Simulation summary

DFT (r2SCAN) run on CsRb2 (Fd-3m) finished: enthalpy of formation = 0.01 eV/atom
r2SCAN+rVV10 run on ReTe3 (Im-3) finished: enthalpy of formation = 0.08 eV/atom
r2SCAN+rVV10 run on RbTaMoSe4 (Pmm2) finished: enthalpy of formation = -1.04 eV/atom
rev-vdW-DF2 run on ScAl2Te4 (P63mc) finished: enthalpy of formation = -0.64 eV/atom